{"compound": "NaCu3Ti2O6", "space_group": "C2/m", "method": "r2SCAN+U, of the electrons alone, at long wavelengths", "birefringence": 0.060, "refractive index": 2.423}
{"compound": "Rb2ZrAs2", "space_group": "P42/mcm", "method": "r2SCAN, of the electrons alone, at long wavelengths", "birefringence": 1.123, "refractive index": 2.505}
{"compound": "Ca2CoVO6", "space_group": "P2_1/c", "method": "r2SCAN+U, of the electrons alone, at long wavelengths", "birefringence": 0.022, "refractive index": 2.809}
{"compound": "Ca7(CN2)3F8", "space_group": "R-3m", "method": "r2SCANh, of the electrons alone, at long wavelengths", "birefringence": 0.159, "refractive index": 1.589}
{"compound": "Y2Sn3Te6", "space_group": "C2/m", "method": "r2SCAN, of the electrons alone, at long wavelengths", "birefringence": 0.570, "refractive index": 4.688}
{"compound": "NbVO5", "space_group": "P4/n", "method": "r2SCAN+U, of the electrons alone, at long wavelengths", "birefringence": 0.298, "refractive index": 2.242}
{"compound": "BaCd(O2)2", "space_group": "I4_1/a", "method": "r2SCANh, of the electrons alone, at long wavelengths", "birefringence": 0.000, "refractive index": 1.819}
{"compound": "SrZn(CN2)2", "space_group": "Ccce", "method": "r2SCANh, of the electrons alone, at long wavelengths", "birefringence": 0.458, "refractive index": 1.901}
{"compound": "CaTa3ON5", "space_group": "P1", "method": "HSE06, of the electrons alone, at long wavelengths", "birefringence": 0.200, "refractive index": 2.785}
{"compound": "Zn3Zr2TiN6", "space_group": "P31m", "method": "r2SCANh, of the electrons alone, at long wavelengths", "birefringence": 0.333, "refractive index": 2.809}
{"compound": "Zr4TaN7", "space_group": "C2/m", "method": "HSE06, of the electrons alone, at long wavelengths", "birefringence": 0.484, "refractive index": 3.231}
{"compound": "W3Si2O13", "space_group": "P-1", "method": "r2SCAN+U, of the electrons alone, at long wavelengths", "birefringence": 0.253, "refractive index": 1.999}
{"compound": "KNaBa2Mg2Ga2Se8", "space_group": "P-4", "method": "r2SCAN, of the electrons alone, at long wavelengths", "birefringence": 0.054, "refractive index": 2.229}
{"compound": "La2MgO4", "space_group": "Pbcm", "method": "r2SCAN, of the electrons alone, at long wavelengths", "birefringence": 0.061, "refractive index": 2.058}
{"compound": "Sm2Zr3O9", "space_group": "P-1", "method": "r2SCAN, of the electrons alone, at long wavelengths", "birefringence": 0.042, "refractive index": 2.151}
{"compound": "ilmenite-type AgSbO3", "method": "r2SCAN, of the electrons alone, at long wavelengths", "birefringence": 0.045, "refractive index": 2.108}
{"compound": "AgCl", "space_group": "P6_3/mmc", "method": "r2SCAN, of the electrons alone, at long wavelengths", "birefringence": 0.043, "refractive index": 1.931, "lab value": "AgCl (Fm-3m): refractive index = 1.9803 (at 10000 nm, 297.05 K)"}
{"compound": "Na6Cu3Ti2GeO12", "space_group": "Pc", "method": "HSE06, on the structure from r2SCAN+U, of the electrons alone, at long wavelengths", "birefringence": 0.087, "refractive index": 1.783}
{"compound": "RuSi", "space_group": "F-43m", "method": "HSE06+D3, of the electrons alone, at long wavelengths", "birefringence": 0.000, "refractive index": 6.249}
{"compound": "Li2Hf(CN2)3", "space_group": "R-3c", "method": "r2SCANh, of the electrons alone, at long wavelengths", "birefringence": 0.681, "refractive index": 2.002}
{"compound": "Mg3Be2N3F", "space_group": "P21/m", "method": "HSE06, of the electrons alone, at long wavelengths", "birefringence": 0.022, "refractive index": 1.966}
{"compound": "BaTi2O5", "space_group": "Cmcm", "method": "r2SCAN, of the electrons alone, at long wavelengths", "birefringence": 0.120, "refractive index": 2.338}
{"compound": "WSiO5", "space_group": "Pnma", "method": "r2SCAN, of the electrons alone, at long wavelengths", "birefringence": 0.165, "refractive index": 2.033}
{"compound": "NdNbO4", "space_group": "I4_1/amd", "method": "r2SCANh, of the electrons alone, at long wavelengths", "birefringence": 0.153, "refractive index": 1.895}
{"compound": "Li2ZnAl2(CN2)5", "space_group": "C2221", "method": "B3LYP, of the electrons alone, at long wavelengths", "birefringence": 0.585, "refractive index": 1.882}
{"compound": "ScAsO4", "space_group": "Cmcm", "method": "r2SCAN, of the electrons alone, at long wavelengths", "birefringence": 0.071, "refractive index": 1.861}
{"compound": "LaTaO4", "space_group": "P2/c", "method": "r2SCAN, of the electrons alone, at long wavelengths", "birefringence": 0.115, "refractive index": 2.083}
{"compound": "chalcopyrite LiInTe2", "method": "r2SCAN, of the electrons alone, at long wavelengths", "birefringence": 0.079, "refractive index": 2.539}
{"compound": "rucklidgeite (PbBi2Te4)", "method": "r2SCAN, of the electrons alone, at long wavelengths", "birefringence": 0.648, "refractive index": 4.963}
{"compound": "chalcopyrite AgGaS2", "space_group": "I-42d", "method": "r2SCANh, of the electrons alone, at long wavelengths", "birefringence": 0.057, "refractive index": 2.407, "lab value": "size of the birefringence = 0.054 (ne < no), refractive index = 2.32 (chalcopyrite)"}
{"compound": "calcite-type AlBO3", "space_group": "R-3c", "method": "r2SCAN, of the electrons alone, at long wavelengths", "birefringence": 0.073, "refractive index": 1.742}
{"compound": "CsHgScSeS2", "space_group": "Cmcm", "method": "HSEsol, of the electrons alone, at long wavelengths", "birefringence": 0.515, "refractive index": 2.342}